Calculated properties

Task: estimate the DFT-HSE06 result for tetragonal Cu2AlBSe4 (I-42m).
Answer: formation energy -0.47 eV/atom

Q: What does DFT-r2SCAN give for orthorhombic barium copper scandium selenide (BaCuScSe3) (Cmcm)?
A: The formation energy is -1.74 eV/atom.

Task: estimate the DFT-r2SCAN result for monoclinic niobium phosphide (NbP2) (C2/m).
Answer: formation energy -0.77 eV/atom

Q: What does DFT-PBE give for cubic intermetallic LiScCuZn (F-43m)?
A: The formation energy is -0.17 eV/atom.